{"formula": "GaN", "case": "Rh interstitial (Rhᵢ), charge +2, spin 1/2, about Cs symmetry, nucleus: Ga with 4 N at 1.82 to 2.11 Å and 1 Rh at 2.30 Å, 2.3 Å from the atom with the most spin, mean of 2 alike", "xc": "PBEsol on HSE06 geometries", "remark": "the isotropic part lacks core polarization", "gallium-69 contact hyperfine constant [MHz]": -27.2, "dipolar hyperfine coupling T(⁶⁹Ga) (A∥ = A_iso + 2T) [MHz]": 2.13}